Within optB88-vdW//r2SCAN+rVV10, an inhibitor layer of hexamethyldisilazane (bound by SiMe3(NHSiMe3) + H* → SiC3H9* + SiC3H11N) on SiOCH model surface of methylated a-SiO$_2$ (2.8 Si-CH$_3$/nm², 1.4 OH/nm²) (1.45 nm² supercell) (remark: r2SCAN+rVV10 missed its lab check on layers' densities and losses; another form might fill its gaps; one patch of a glass that a learned potential made; the slab may have a lower form) is found to have a reaction energy per additional molecule on increasing the coverage from 0 to 0.7 nm⁻² of -0.92 eV and a reaction energy per additional molecule on increasing the coverage from 0.7 to 1.4 nm⁻² of 0.33 eV.
An inhibitor layer of octylphosphonic acid (bound by OctPO3H2 → PC8H18O3* + ½ H2) on clean (110) facet of W (1.48 nm² supercell) was studied in RPBE//r2SCAN+rVV10 (remark: r2SCAN+rVV10 missed its lab check on layers' densities and losses), where its reaction energy per additional molecule on increasing the coverage from 0 to 0.7 nm⁻² equals -0.76 eV, its reaction energy per additional molecule on increasing the coverage from 0.7 to 1.3 nm⁻² equals -0.56 eV, its reaction energy per additional molecule on increasing the coverage from 1.3 to 2 nm⁻² equals -0.75 eV, its reaction energy per additional molecule on increasing the coverage from 2 to 2.7 nm⁻² equals -0.82 eV, its reaction energy per additional molecule on increasing the coverage from 2.7 to 3.4 nm⁻² equals -2.20 eV and its reaction energy per additional molecule on increasing the coverage from 3.4 to 4 nm⁻² equals -0.80 eV.